Calculated properties

We ran TPSS on sphalerite (zinc sulfide) (remark: doubtful: it includes the strain energy of another functional's geometry) and found that its ΔE relative to R3m (form 1) is -0.24 meV/atom.